Simulation summary

Compound	System	Method	Remark	Gibbs free energy change at 25 °C from the separated reactants to transition state 1 (Ge-O bond-forming step) [kJ mol⁻¹]
acid hydrolysis reaction [GeF4–F]⁻(aq) + H3O⁺(aq) (Ge–F cleavage)	associative pathway, 3 additional explicit waters, etchant concentration 1 mol/L	ωB97M-V/C-PCM//B3LYP-D4	this method missed its lab check; a structure keeps a stray imaginary mode	34.6